[r²SCAN+rVV10] hydroxylated α-cristobalite SiO2(101) (single silanols, 4.9 OH/nm²), surface O atom (bonded to H and Si, and to Hf of the adsorbate; level with the adsorbate-free surface's top heavy atom) beside the adsorbed product of the step O-HfCl3* + H2O → O-HfCl2(OH)* + HCl (earlier: HfCl4 binds at O-H and loses Cl as HCl), coverage 0.61 per nm² (remark: the product may have lower forms): bond length O-H = 0.97 Å, bond length O-Si = 1.67 Å, bond length O-Hf (to the adsorbate) = 2.32 Å
[r²SCAN+rVV10] Al2O3(0001) (α phase, clean surface), O atom (bonded to H and C) of intact adsorbed EtCOOH, coverage 0.73 per nm² (remark: at best metastable, as a reacted form is lower): bond length O-H = 0.97 Å, bond length O-C = 1.32 Å, height above the adsorbate-free surface's top heavy atom = 4.3 Å
[r²SCAN+rVV10] surface-hydroxylated m-HfO2(-111) (2.3 OH_t and 2.3 OH_br per nm²), surface O atom (bonded to H, O and Hf; donating an H bond to F; 0.2 Å below the adsorbate-free surface's top heavy atom) beside reacted XeF2 (split into Xe (on Hf) and 2 × F (on Hf)), coverage 0.76 per nm² (remark: other products may be lower): bond length O-H = 1.04 Å, bond length O-O = 1.49 Å, bond length O-Hf = 2.23 Å, hydrogen-bond length from H to its acceptor (donated to F) = 1.41 Å